| Crystal | Space group | System | Functional | Result | observed |
|---|---|---|---|---|---|
| orthorhombic PrCsTeBr2 | Cmcm | - | r²SCAN+rVV10 | ΔHf -1.88 eV/atom | - |
| monoclinic Ir23Nd4La6 | C2/m | (201) slab, slab: large | RPBE | nitrogen adsorption energy calculated with the RPBE functional -0.96 eV; oxygen adsorption energy calculated with the RPBE functional -0.72 eV; ΔE_N* − ΔE_O* (RPBE) -0.24 eV | - |
| Ni2Cu49Ge6 | C2/m | - | r²SCAN | incompressibility 159 GPa | - |
| tetragonal CaC2 | I4/mmm | - | r²SCAN | crystal density 2.23 g/cm³; cohesive energy 5.91 eV/atom | density = 2.22 g/cm³ (C11 tetragonal) |